compound, case, method, remark, result
OH-terminated anatase TiO2(001) (4.7 terminal OH nm⁻²), "N atom (in C10H31N5Ta; bonded to H, 2 C and Ta) of reacted Ta(NMe2)5 (turned into C10H31N5Ta (with H from the slab, on O)), at a coverage of 0.78/nm²", PBEsol ΔSCF on r2SCAN+rVV10 geometries, "its lab check passed, but had no case like this; the real surface's full reconstruction is left out; other products may be lower", "core-level N 1s binding energy (from the vacuum level of the adsorbate-free surface, calibrated to one measured line) 404.98 eV"
amorphous SiO2 with 4.1 F per nm², "N atom (in C8H24MoN4; bonded to 2 C and Mo; one of 3 alike) of reacted Mo(NMe2)4 (inserted into a surface Si-O bond), coverage 0.69 per nm²", r2SCAN ΔSCF on r2SCAN+rVV10 geometries, "its lab check passed, but had no case like this; one small patch, and a learned potential made the glass; the surface is metastable, as it has a lower form; other products may be lower", "core-level N 1s binding energy (from the vacuum level of the adsorbate-free surface, calibrated to one measured line) 403.13 eV"
TiN(001)/m-HfO2(010)/TiN(001) stack, N atom (bonded to 5 Ti at 2.04 to 2.09 Å; 2.7 Å from the defect's centre; 2.2 Å into the electrode from the electrode's outer plane) at Si on Ti's site (0.5 Å outside the electrode's outer plane) in a stack, r2SCAN ΔSCF, "atoms' shifts narrowly missed their lab check; one small model of the interface; the stack has a lower, rebuilt form", "core-level N 1s binding energy (from the Fermi level, calibrated to one measured line) 396.59 eV; core-level N 1s binding-energy shift (relative to the mean line inside the electrode without the defect) -0.44 eV"
hydroxylated (0001) surface of α-Al2O3 with a bridging OH density of 15.3 nm⁻², "N atom (in NH; bonded to H, and to O of the surface; donating an H bond to O) of reacted atomic N (turned into NH (with H from the slab, on O)), at a coverage of 0.73/nm²", HSE06 ΔSCF on r2SCAN+rVV10 geometries, "its lab check passed, but had no case like this; other products may be lower; less sure, as electrons probably drifted into a level that the hole pulls down; about the mean of a spin-split line", "core-level N 1s binding energy (from the vacuum level of the adsorbate-free surface, calibrated to one measured line) 403.95 eV"
"fluorinated ZnO(10-10) surface of wurtzite, 11.9 F per nm²", "N atom (bonded to 2 H and C, and to Zn of the surface; donating an H bond to F) of intact adsorbed aniline, at a coverage of 0.75/nm²", r2SCAN ΔSCF on r2SCAN+rVV10 geometries, "its lab check passed, but had no case like this; the surface is metastable, as it has a lower form; a bond of the surface opens", "core-level N 1s binding energy (from the vacuum level of the adsorbate-free surface, calibrated to one measured line) 407.13 eV"
beta-Si3N4 (0001) (clean surface), "surface N atom (bonded to 2 Si, and to C of the adsorbate; 0.2 Å below the adsorbate-free surface's top heavy atom) beside intact adsorbed HCOOH, at a coverage of 0.67/nm²", PBEsol ΔSCF on r2SCAN+rVV10 geometries, "its lab check passed, but had no case like this; the surface is metastable, as it has a lower form; at best metastable, as a reacted form is lower", "core-level N 1s binding energy (from the vacuum level of the adsorbate-free surface, calibrated to one measured line) 404.01 eV; core-level N 1s binding-energy shift (relative to the substrate's own line) 1.19 eV"
clean cubic TaN(100) in a distorted geometry, "N atom (in C12H30N4W; bonded to C and W, and to Ta of the surface; one of 2 alike) of reacted W(NtBu)2(NMe2)2 (split into C10H24N3W (on N and Ta) and C2H6N (on Ta)), at a coverage of 0.65/nm²", RPBE ΔSCF on r2SCAN+rVV10 geometries, "its lab check passed, but had no case like this; the thin slab distorts; the surface is metastable, as it has a lower form; the slab is probably too thin, so it may be 0.4 eV off; other products may be lower", "core-level N 1s binding energy (from the Fermi level, calibrated to one measured line) 397.67 eV; core-level N 1s binding-energy shift (relative to the substrate's own line) -0.78 eV"
amorphous InGaZnO4 with 6.9 OH per nm², "N atom (bonded to 2 C and Ga; accepting an H bond from O) of intact adsorbed Ga(NMe2)3, coverage 0.86 per nm²", PBEsol ΔSCF on r2SCAN+rVV10 geometries, "its lab check passed, but had no case like this; one small patch, and a learned potential made the glass; the surface is metastable, as it has a lower form; a bond of the surface opens", "core-level N 1s binding energy (from the vacuum level of the adsorbate-free surface, calibrated to one measured line) 403.49 eV"
bare GaN(10-10) surface, "surface N atom (bonded to 3 Ga, and to C of the adsorbate; level with the adsorbate-free surface's top heavy atom) beside intact adsorbed C2H4, at a coverage of 1.01/nm²", HSE06 ΔSCF on r2SCAN+rVV10 geometries, "its lab check passed, but had no case like this", "core-level N 1s binding energy (from the vacuum level of the adsorbate-free surface, calibrated to one measured line) 401.99 eV; core-level N 1s binding-energy shift (relative to the substrate's own line) 0.20 eV"
bare AlN(10-10), "surface N atom (bonded to 3 Al, and to Ga of the adsorbate; 0.1 Å above the adsorbate-free surface's top heavy atom; one of 2 alike) beside reacted GaEt3 (split into C4H10Ga (on Al and N) and C2H5 (on Al)), coverage 1.08 per nm²", HSE06 ΔSCF on r2SCAN+rVV10 geometries, "its lab check passed, but had no case like this; other products may be lower", "core-level N 1s binding energy (from the vacuum level of the adsorbate-free surface, calibrated to one measured line) 401.34 eV; core-level N 1s binding-energy shift (relative to the substrate's own line) 0.22 eV"
"fluorinated monoclinic HfO2(001), with 7.6 bridging F per nm²", "N atom (bonded to 2 C and Si, and to Hf of the surface) of intact adsorbed SiMe2(NMe2)2, coverage 0.95 per nm²", PBEsol ΔSCF on r2SCAN+rVV10 geometries, "its lab check passed, but had no case like this; one of several forms of this termination; the surface is metastable, as it has a lower form", "core-level N 1s binding energy (from the vacuum level of the adsorbate-free surface, calibrated to one measured line) 404.71 eV"
Mo(110)/m-HfO2(010)/Mo(110) stack with 5.6 extra O atoms per nm², added N atom (bonded to 3 Hf at 2.03 to 2.09 Å; 4.5 Å into the monoclinic HfO2(010) from the electrode's outer plane) at N on O's site (4.5 Å into the monoclinic HfO2(010) from the electrode's outer plane) in a stack, PBEsol ΔSCF on r2SCAN geometries, atoms' shifts narrowly missed their lab check; one small model of the interface; the oxide's binding energies are probably too high, "core-level N 1s binding energy (from the Fermi level, calibrated to one measured line) 395.94 eV"
bare TiN(100) surface, "N atom (in H3N2; bonded to H and N, and to Ti of the surface) of the adsorbed product of the step N2H4 → NHNH2* + H* (N2H4 dissociates at a bond to H), at a coverage of 0.86/nm²", PBEsol ΔSCF on r2SCAN+rVV10 geometries, "its lab check passed, but had no case like this; the program warned about the relaxation's electronic state; the product may have lower forms", "core-level N 1s binding energy (from the Fermi level, calibrated to one measured line) 398.26 eV; core-level N 1s binding-energy shift (relative to the substrate's own line) 0.82 eV"
Al(111) (clean surface), "N atom (in C2H6N; bonded to 2 C, and to Al of the surface) of reacted Sn(NMe2)4 (split into C6H18N3Sn (on Al) and C2H6N (on Al)), at a coverage of 0.91/nm²", RPBE ΔSCF on r2SCAN+rVV10 geometries, "its lab check passed, but had no case like this; other products may be lower", "core-level N 1s binding energy (from the Fermi level, calibrated to one measured line) 397.55 eV"
p(2×2) asymmetric-dimer phase of clean Si0.5Ge0.5(100), "N atom (bonded to 2 H and N) of intact adsorbed N2H4, at a coverage of 0.82/nm²", r2SCAN ΔSCF on r2SCAN+rVV10 geometries, "one random arrangement of the alloy; less sure, as electrons probably drifted into a level that the hole pulls down", "core-level N 1s binding energy (from the vacuum level of the adsorbate-free surface, calibrated to one measured line) 405.45 eV"
amorphous Ta2O5 with 4.7 OH per nm², "N atom (in C6H16HfN2; bonded to 2 C and Hf; one of 2 alike) of the adsorbed product of the step O-H* + O-Hf(NEtMe)3* → (O)2Hf(NEtMe)2* + HNEtMe (earlier: Hf(NEtMe)4 binds at O-H and loses NEtMe as HNEtMe), coverage 0.79 per nm²", HSE06 ΔSCF on r2SCAN+rVV10 geometries, "its lab check passed, but had no case like this; one small patch, and a learned potential made the glass; the surface is metastable, as it has a lower form; the product may have lower forms", "core-level N 1s binding energy (from the vacuum level of the adsorbate-free surface, calibrated to one measured line) 402.46 eV"
Cu(111) (clean surface), "N atom (bonded to 2 C and Si) of intact adsorbed (di-sec-butylamino)silane, at a coverage of 1.14/nm²", RPBE ΔSCF on r2SCAN+rVV10 geometries, "its lab check passed, but had no case like this", "core-level N 1s binding energy (from the Fermi level, calibrated to one measured line) 398.15 eV"
W(110) (clean surface), "N atom (bonded to 2 C and Si) of intact adsorbed SiH3(NiPr2), at a coverage of 0.88/nm²", PBEsol ΔSCF on r2SCAN+rVV10 geometries, "its lab check passed, but had no case like this; partly dissociated, with a bond stretched by over 18%; at best metastable, as a reacted form is lower", "core-level N 1s binding energy (from the Fermi level, calibrated to one measured line) 398.18 eV"
"CoSi2(111) without adsorbates, its outer trilayer consisting of one Co plane between two Si planes", "N atom (bonded to N and C, and to Si of the surface) of intact adsorbed benzotriazole, at a coverage of 0.91/nm²", r2SCAN ΔSCF on r2SCAN+rVV10 geometries, "its lab check passed, but had no case like this", "core-level N 1s binding energy (from the Fermi level, calibrated to one measured line) 400.01 eV"
hydroxylated h-La2O3(0001) with 10.0 OH nm⁻², "N atom (in C6H6N; bonded to H and C, and to 2 La of the surface) of the adsorbed product of the step OH* + aniline → NHPh* + H2O, at a coverage of 0.83/nm²", PBEsol ΔSCF on r2SCAN+rVV10 geometries, "its lab check passed, but had no case like this; one of several forms of this termination; the surface is metastable, as it has a lower form; the product may have lower forms; a little less sure, as it converged slowly", "core-level N 1s binding energy (from the vacuum level of the adsorbate-free surface, calibrated to one measured line) 400.88 eV"
bare InP(110) surface, "N atom (in C6H18N3Ti; bonded to 2 C and Ti, and to In of the surface) of the adsorbed product of the step Ti(NMe2)4 → Ti(NMe2)3* + NMe2*, at a coverage of 0.68/nm²", r2SCAN ΔSCF on r2SCAN+rVV10 geometries, "its lab check passed, but had no case like this; the product may have lower forms", "core-level N 1s binding energy (from the vacuum level of the adsorbate-free surface, calibrated to one measured line) 403.46 eV"
"amorphous Si2N2O terminated with 1.7 NH2, 3.4 OH and 3.4 NH per nm²", "surface N atom (bonded to 3 H and Si; donating an H bond to F, donating an H bond to N; 0.5 Å below the adsorbate-free surface's top heavy atom) beside intact adsorbed WF6, at a coverage of 0.85/nm²", r2SCAN ΔSCF on r2SCAN+rVV10 geometries, "its lab check passed, but had no case like this; one small patch, and a learned potential made the glass; the surface is metastable, as it has a lower form; a bond of the surface opens", "core-level N 1s binding energy (from the vacuum level of the adsorbate-free surface, calibrated to one measured line) 406.06 eV; core-level N 1s binding-energy shift (relative to the substrate's own line) 3.86 eV; initial-state part of the N 1s shift (relative to the substrate's own line) 2.85 eV; final-state (screening) part of the N 1s shift (relative to the substrate's own line) 1.01 eV"
Ti(0001) (clean surface), "N atom (in C2H6N; bonded to 2 C, and to 2 Ti of the surface) of reacted SiMe2(NMe2)2 (split into C4H10NSi (on Ti), 2 × H (on Ti) and C2H6N (on Ti)), at a coverage of 0.84/nm²", r2SCAN ΔSCF on r2SCAN+rVV10 geometries, "its lab check passed, but had no case like this; other products may be lower", "core-level N 1s binding energy (from the Fermi level, calibrated to one measured line) 398.58 eV"
a-SiO2/a-InGaZnO4 stack (model 2), added N atom (bonded to 2 Si at 1.67 to 1.69 Å and 1 In at 2.13 Å; 1.7 Å into the amorphous SiO2 from the interface) at an O vacancy with added N (charge -1; 1.7 Å into the amorphous SiO2 from the interface) in a stack, PBEsol ΔSCF on HSE06 geometries, atoms' shifts narrowly missed their lab check; one small model of the interface, "core-level N 1s binding energy (from the valence band maximum of amorphous InGaZnO4, calibrated to one measured line) 394.93 eV"
"bare NiSi(010), in the setting Pnma, whose b is the shortest axis", "N atom (bonded to 2 C and Ta; N-C 1.45 to 1.46 Å, N-Ta 2.05 Å) of intact adsorbed Ta(NMe2)5, coverage 0.44 per nm²", RPBE ΔSCF on r2SCAN+rVV10 geometries, "its lab check passed, but had no case like this; the thin slab distorts; the surface is metastable, as it has a lower form; at best metastable, as a reacted form is lower; a charge-transfer final state, so the main line may lie higher", "core-level N 1s binding energy (from the Fermi level, calibrated to one measured line) 398.81 eV"
"Ge(100)-(2×1), with one OH and one H on each dimer, and every OH on the same side of the row", "N atom (in C4H13N2Si; bonded to 2 C and Si) of the adsorbed product of the step O-H* + SiH(NMe2)3 → O-SiH(NMe2)2* + HNMe2, coverage 0.78 per nm²", r2SCAN ΔSCF on r2SCAN+rVV10 geometries, "its lab check passed, but had no case like this; the product may have lower forms", "core-level N 1s binding energy (from the vacuum level of the adsorbate-free surface, calibrated to one measured line) 403.00 eV"
hydroxylated monoclinic ZrO2(001) surface (7.5 bridging OH/nm²), "N atom (in C8H24N4Ta; bonded to 2 C and Ta, and to Zr of the surface; one of 2 alike) of the adsorbed product of the step O-H* + Ta(NMe2)5 → O-Ta(NMe2)4* + HNMe2, at a coverage of 0.93/nm²", r2SCAN ΔSCF on r2SCAN+rVV10 geometries, "its lab check passed, but had no case like this; the product may have lower forms", "core-level N 1s binding energy (from the vacuum level of the adsorbate-free surface, calibrated to one measured line) 402.63 eV"
Ni(111) (clean surface), "N atom (in C2H6N; bonded to 2 C, and to 2 Ni of the surface) of the adsorbed product of the step Ti(NMe2)4 → Ti(NMe2)3* + NMe2*, at a coverage of 1.20/nm²", RPBE ΔSCF on r2SCAN+rVV10 geometries, "its lab check passed, but had no case like this; the product may have lower forms", "core-level N 1s binding energy (from the Fermi level, calibrated to one measured line) 398.16 eV"
bare MgO(100) surface, "N atom (bonded to 2 C and Si, and to Mg of the surface) of intact adsorbed SiH3(NMe2), at a coverage of 0.71/nm²", PBEsol ΔSCF on r2SCAN+rVV10 geometries, "its lab check passed, but had no case like this", "core-level N 1s binding energy (from the vacuum level of the adsorbate-free surface, calibrated to one measured line) 403.20 eV"
Si(100)-(2×1):F with F–Si–Si–F dimers, "N atom (in C2H8NSi; bonded to 2 C and Si) of reacted SiH3(NMe2) (split into C2H8FNSi (with F from the slab, with no bond to the surface) and H (on Si)), at a coverage of 0.85/nm²", HSE06 ΔSCF on r2SCAN+rVV10 geometries, "its lab check passed, but had no case like this; other products may be lower", "core-level N 1s binding energy (from the vacuum level of the adsorbate-free surface, calibrated to one measured line) 404.42 eV"
Ru(0001) surface with a monolayer of hydrogen adsorbed at fcc hollow sites, "N atom (in C8H23N2Si; bonded to 2 C and Si) of reacted SiH2(NEt2)2 (turned into C8H23N2Si (with H from the slab, on Ru)), at a coverage of 0.63/nm²", PBEsol ΔSCF on r2SCAN+rVV10 geometries, "its lab check passed, but had no case like this; other products may be lower", "core-level N 1s binding energy (from the Fermi level, calibrated to one measured line) 398.65 eV"